DFT results

At the DFT (PBEsol) level, tetragonal GeTiO$_{3}$ [P4mm, #99] (under an applied pressure of 8 GPa) shows a hole effective mass (harmonic mean over directions) of 0.527 m_e. According to SCAN, hexagonal tungsten molybdenum selenide W$_{2}$MoSe$_{6}$ [P$\bar{6}$m2, #187] ((0001)-plane biaxial strain: +0.75%) has a hole effective mass (harmonic mean over directions) of 0.940 m_e. According to TASK, tetragonal strontium molybdenum sulfide SrMoS$_{4}$ [I4$_{1}$/amd, #141] ((001)-plane biaxial strain: +4.5%) has a hole effective mass (harmonic mean over directions) of 2.218 m_e. At the r2SCAN meta-GGA level, In2Al5P6As [R3m] (+1.5% biaxial strain in the (11-20) plane, other dimensions held) shows a hole effective mass (harmonic mean over directions) of 0.354 m_e, a total energy per atom referenced to zero strain of 5.969 meV per atom and an avg. in-plane stress (+ = tension) of 2.802 GPa. According to rev-vdW-DF2, orthorhombic C$_{6}$H$_{3}$I$_{3}$ [P2$_{1}$2$_{1}$2$_{1}$, #19] (under an applied pressure of 3 GPa) has a hole effective mass (harmonic mean over directions) of 1.154 m_e. According to r2SCAN meta-GGA, tetragonal lead cadmium sulfide Pb$_{3}$Cd$_{2}$S$_{5}$ [I4/mmm, #139] ((100)-plane biaxial strain: -0.75%) has a hole effective mass (harmonic mean over directions) of 0.261 m_e, a total energy per atom referenced to zero strain of 0.949 meV per atom and an avg. in-plane stress (+ = tension) of -0.852 GPa. When CuAlS2 (I-42d) is measured, the hole mass is 1.1 m_e (single crystal, heavy holes, topmost valence band V1, from exciton translation mass 1.0-1.3, exciton reflectivity analysis). At the r2SCAN meta-GGA level, chalcopyrite CuAlS$_{2}$ shows a hole effective mass (harmonic mean over directions) of 0.876 m_e. According to r2SCAN meta-GGA, Rb2K2CdBi2 [R-3m] (+2% biaxial strain in the (10-10) plane, other dimensions held) (remark: doubtful) has a hole effective mass (harmonic mean over directions) of 1.328 m_e.